Simulation summary

LDA predicts that NbWCN [P3m1] (remark: doubtful: it includes the strain energy of another functional's geometry) has a ΔH_f of -0.93 eV/atom.
PET-OMat-S (machine-learned potential) gives trigonal ordered In₀.₅Al₀.₅P₀.₅Sb₀.₅ [P3m1, #156] a ΔH_f of -0.21 eV/atom.
GGA-PBE predicts that MnCoNiGe [F-43m] has a ΔH_f of -0.18 eV/atom.
GGA-PBEsol gives orthorhombic aluminum tantalate [Cmc2₁, #36] (remark: doubtful: it includes the strain energy of another functional's geometry) a ΔH_f of -2.72 eV/atom.
GGA-PBE predicts that orthorhombic TiVSi₄ [Amm2, #38] (remark: doubtful: it includes the strain energy of another functional's geometry) has a ΔH_f of -0.41 eV/atom.
GGA-PBEsol predicts that orthorhombic AgCu₄NiSn₂ [Amm2, #38] has a ΔH_f of -0.01 eV/atom.
GGA-PBEsol predicts that tetragonal Ba₃SnTi₂O₉ [P4/mmm, #123] has a ΔH_f of -2.88 eV/atom.
GGA-PBEsol gives trigonal ReVS₂Se₂ [P3m1, #156] (remark: doubtful: it includes the strain energy of another functional's geometry) a ΔH_f of -0.57 eV/atom.
GGA-PBEsol gives monoclinic ordered GeS₀.₅Se₀.₅ [C2/m, #12] a ΔH_f of -0.27 eV/atom.
GGA-PBE predicts that tetragonal PbSb₂Te₄ [I4̄m2, #119] has a ΔH_f of -0.08 eV/atom.
LDA predicts that rhombohedral PbBi₂S₂Te₂ [R3̄m, #166] has a ΔH_f of -0.45 eV/atom.
PET-OMat-S (machine-learned potential) predicts that monoclinic Y₂Sc₂GaN₅ [Cm, #8] has a ΔH_f of -1.41 eV/atom.
r²SCAN+D3(BJ) gives NbZr3Se8 [Pmm2] a ΔH_f of -1.27 eV/atom.
GGA-PBE gives hexagonal CaZrIr₆Si₄ [P6/mmm, #191] a ΔH_f of -0.71 eV/atom.
r²SCAN predicts that trigonal Sn₄TiS₂Se₈ [P3m1, #156] (remark: doubtful: it includes the strain energy of another functional's geometry) has a ΔH_f of -0.60 eV/atom.
PET-OMat-S (machine-learned potential) predicts that hexagonal ordered Cd₀.₅Hg₀.₅ [P6̄m2, #187] has a ΔH_f of 0.02 eV/atom. Experimentally, CdHg (β) has a formation enthalpy of -8.7 kJ/mol, or -0.0451 eV/atom (298 K, relative to liquid Hg).
r²SCAN+rVV10 predicts that tetragonal ordered Hf₀.₅Zr₀.₂₅Ti₀.₂₅O₂ [P4̄2m, #111] (remark: doubtful: it includes the strain energy of another functional's geometry) has a ΔH_f of -3.78 eV/atom.
GGA-PBEsol gives rhombohedral WCo [R3̄m, #166] a ΔH_f of 0.28 eV/atom.
optB88-vdW predicts that trigonal ordered W₀.₅Mo₀.₅Se₀.₅Te₁.₅ [P3m1, #156] (remark: doubtful: it includes the strain energy of another functional's geometry) has a ΔH_f of -0.19 eV/atom.
GGA-PBE predicts that cubic CoNiO₂ [Fd3̄m, #227] (remark: doubtful) has a ΔH_f of -0.42 eV/atom.
GGA-PBEsol predicts that trigonal lithium thioindate [P3m1, #156] has a ΔH_f of -0.87 eV/atom.
PET-OMat-S (machine-learned potential) predicts that CsRbSn2I6 [P4/mmm] has a ΔH_f of -1.04 eV/atom.
TPSS predicts that Co2AgPd2Si5 [P4mm] (remark: doubtful: it includes the strain energy of another functional's geometry) has a ΔH_f of -0.22 eV/atom.
BLYP predicts that monoclinic MgBi₂SnO₆ [Cm, #8] (remark: doubtful: it includes the strain energy of another functional's geometry) has a ΔH_f of -1.64 eV/atom.